Computed values

At the r2SCAN+rVV10 level, GaInTl2Te4 in I-42m shows a mean atomic volume of 31.8 Å^3/atom.
At the PBE level, TaReSi in Ima2 shows a ρ_calc of 14.47 g/cm³, a decomposition energy ΔE_d (compound minus competing phases) of -33 meV/atom, a cohesive energy of 7.34 eV per atom and a D(E_F) of 0.35 per eV per atom.